When a (110) slab of Cs$_2$NaScH$_6$ (roughly 9 Å in thickness, outermost H sites occupied by Br) is calculated with PBEsol, the electron affinity is 3.70 eV.

When neutral antisite niobium on the tellurium sublattice (Nb$_{\mathrm{Te}}$) in Nb$_2$Te in No. 129 (24-atom supercell) is calculated with r2SCAN+D3(BJ)-ATM, the density of states within about 0.4 eV of the Fermi level is 0.633 states/eV per atom.